ωB97M-V/SMD//B3LYP-D4 with no outer waters run on [Zr(C2H4NO2)(OH)2(H2O)3]⁺ in aqueous solution, pentagonal bipyramidal, singlet, ligand bound by 1 amine N and 1 carboxyl O; ligand, in any protonation state: glycinate finished: WBI of the Zr–O bond to the ligand's carboxyl group = 0.53, Wiberg bond order of the Zr–N(amine) bond = 0.39, WBI(Zr–OH) = 0.88, lowest Zr–H2O bond order (Wiberg) = 0.30, highest WBI among the Zr–H2O bonds = 0.35